Calculated properties

According to r2SCAN+rVV10, aniline adsorbed on Ge(100)-(2×1), with one SH and one H on each dimer, and every SH on the same side of the row (molecular adsorbate, areal density 0.78 nm⁻²) has a d_min(H···S) for N-H···S hydrogen bonds donated by the adsorbate of 2.60 angstrom.